First-principles data

1. α-quartz SiO2, B_Si-C_O complex, charge -1, spin 1, about C1 symmetry, nucleus: O with 1 B at 1.47 Å and 1 Si at 1.57 Å, 2.5 Å from the atom with the most spin: r2SCAN on HSE06 geometries (remark: in a test radical the isotropic part was over 25% off the all-electron value) isotropic part of the ¹⁷O hyperfine tensor -10.3 MHz, oxygen-17 anisotropic hyperfine constant b, defined by A∥ = a + 2b -2.32 MHz
2. monoclinic HfO2 [P2_1/c, monoclinic], F_O-N_O complex, charge +1, spin 1/2, on the O site with 3 Hf at a mean 2.08 Å and the O site with 3 Hf at a mean 2.08 Å, about C1 symmetry, nucleus: O with 3 Hf at 2.04 to 2.14 Å, 2.87 Å from the atom with the most spin: r2SCAN on HSE06 geometries (remark: this charge is never the stable one; in a test radical the isotropic part was over 25% off the all-electron value) isotropic part of the ¹⁷O hyperfine tensor -9.29 MHz, oxygen-17 anisotropic hyperfine constant b, defined by A∥ = a + 2b -5.42 MHz